Simulation summary

Compound  Symmetry  Case  Theory  Result
VSiC2  No. 156  -  PW91  atomic volume 11.2 Å³ per atom
MgCuW2O8  P2  -  PET-OMat-S (machine-learned potential)  lowest q = 0 optical phonon frequency ν_opt (minus sign if imaginary) 100.7 1/cm
SnZnLa2O6  No. 123  -  DFT-PBEsol  electron effective mass m* 0.73 m0
PtSe  -  sheet  rev-vdW-DF2  work function Φ 5.02 eV